Simulation summary

MgPtIn4 intermetallic in I4/mcm, no. 140, (100)-oriented surface, t_film = 3.4 Å; DFT (PBEsol) (remark: doubtful: the k-mesh, or the interpolation on it, may be too coarse); work function: 4.02 eV
tantalum nickel phosphide (TaNi2P2), (11-20)-oriented slab, approximately 15 Å thick, indexed in the unit cell of the ordered structure; DFT (PBEsol); work function: 4.83 eV
yttrium germanide (Y3Ge5) in P-62c, no. 190; DFT (PBEsol); density of states within about 0.4 eV of the Fermi level: 0.309 states/eV per atom
Au1 La1 S1 Sr1 Te2 in Cmcm, no. 63, neutral gold-site vacancy (V(Au)), pure-element reservoirs, 36-atom supercell; PET-OMat-S+D3(BJ) (machine-learned potential); formation energy: 0.25 eV
LaHI2, neutral La vacancy in a sheet, 64-atom cell; HSE06 hybrid DFT; electron affinity: 5.28 eV
ordered Ga0.375Al0.625P0.75As0.25 in Pm, no. 6, neutral antisite arsenic on the phosphorus sublattice (As(P)) (site 1 of 6), pure-element reservoirs, 32-atom supercell; HSE06 hybrid DFT (remark: doubtful: it includes the strain energy of another functional's geometry); formation energy: 0.18 eV
Pd5Ag4Zn intermetallic in P4/mmm, no. 123; HSE06 hybrid DFT; calculated band gap: 0.00 eV
Ta2NbIr intermetallic in P42/mmc, no. 131, neutral niobium-site vacancy (V(Nb)), supercell of 32 atoms; HSE12s; density of states within about 0.4 eV of the Fermi level: 0.482 states/eV per atom
platinum palladium germanide (Pt2PdGe) in Fmmm, no. 69; r2SCAN+SOC; density of states within about 0.4 eV of the Fermi level: 0.333 states/eV per atom
Zr3Mn2Zn intermetallic in P4/mmm, no. 123, (110)-oriented surface, t_film = 4.5 Å; r2SCAN+SOC (remark: doubtful: it includes the strain energy of another functional's geometry); surface energy: 1.45 J/m2
ScWO4 in Cmmm, (010) surface, 10.4 Å film; HSE06 hybrid DFT (remark: doubtful: it includes the strain energy of another functional's geometry); surface energy: 0.80 J/m2
Tl2ReCl2Br4 in C2/m, (001) surface, 5.9 Å film; r2SCAN meta-GGA (remark: not the ground state); net magnetic moment: 0.33 μB/atom
Zr2Pd2Cu2GaAl in P-4m2; HSE06 hybrid DFT; elastic constant C33: 174.5 GPa; elastic constant C44: 57.99 GPa; Poisson's ratio (Hill average): 0.383
Co2Al3Ga in Pn-3m; SCAN (remark: doubtful: it includes the strain energy of another functional's geometry); formation energy: -0.26 eV/atom
SrGaBi intermetallic in Pnma, no. 62, (110)-oriented surface, t_film = 8.4 Å; vdW-DF3-opt1 (remark: doubtful: it includes the strain energy of another functional's geometry); surface energy: 0.61 J/m2
iron gallium boride (Fe6Ga2B) in P-62m, no. 189; DFT-LDA; volume: 10.5 Å³/atom